According to PBEsol, the (010) surface of GdO2 (C2/m) (t_film = 7.8 Å) has a γ_surf of 1.22 J m⁻².